First-principles data

| Crystal | Space group | Theory | Remark | Result |
|---|---|---|---|---|
| Sc2YSe3Cl3 | Pmmn | r²SCAN+rVV10 | - | atomic volume 26.0 Å3/atom |
| FeCuTmBaO5 | P4mm | DFT-r2SCAN | 4f moments left out | net magnetization 0.00 μB per atom |
| TiTl2F6 | P-3m1 | DFT-HSE06 | - | theoretical Eg 5.12 eV |
| InCa | Pm-3m | DFT-r2SCAN | - | optical reflectance for 250 nm light 39 %; light transmittance τv of a layer of thickness 10 nm under daylight illumination 39 % |
| MoHf2Li10N8 | P2_1 | DFT-r2SCAN | - | calculated density 5.07 g cm⁻³; formation energy with respect to competing phases 44 meV atom⁻¹ |
| PdRuNa2As2 | P4/nmm | DFT-r2SCAN | - | spin polarization P of the electric current (P < 0 for minority spin) 0.0 %; minimum plasma frequency over all directions 0.71 eV; maximum directional plasma frequency ωp,max 4.02 eV; resistivity–MFP product 18.6 10⁻¹⁶ Ω m²; ρλ along the best axis 12.8 10⁻¹⁶ Ω m²; (ρλ)_max (worst axis) 211.4 10⁻¹⁶ Ω m² |
| Tl2BiF5 | C2 | DFT-r2SCAN | - | theoretical minimum vertical gap between the valence and conduction bands 4.42 eV |
| Ba2InNbO6 | Fm-3m | DFT-HSE06 | - | formation energy per atom -2.70 eV atom⁻¹ |